| formula | space group | system | theory | surface energy σ [J m⁻²] |
|---|---|---|---|---|
| (0 2 1)-oriented SrIr₂O₆ surface | C2/m | - | DFT-r2SCAN | 0.9 |
| (1 1 0)-oriented In₂AsSe surface | P4/mmm | - | DFT-r2SCAN | 0.3 |
| (0001)-oriented Mn5Si3-type Zr₅Si₃ surface | P6₃/mcm | - | DFT-r2SCAN | 1.9 |
| SnBrF | P212121 | (010) surface | DFT-r2SCAN | 0.1 |